| compound | system | functional | remark | result |
|---|---|---|---|---|
| gaseous BH(OiPr)⁻ | singlet, anion of: hydrido(isopropoxo)boron | ωB97X-D3(BJ) | - | B-H distance (center to ligand) 1.253 Å; B-O distance 1.405 Å; H-B-O angle 104 degrees |
| beta-Si<sub>3</sub>N<sub>4</sub> (0001) with 6.0 OH and 6.0 NH groups per nm² | reaction OH* + Hacac → acac* + H2O (Hacac = acetylacetone (enol)), cell footprint 1.50 nm² | optB88-vdW//r²SCAN+rVV10 | r2SCAN+rVV10 missed its lab check on barriers; the slab has a lower form | activation barrier (from the adsorbed state) 2.11 eV; transition-state energy (relative to the separated reactants) 1.22 eV |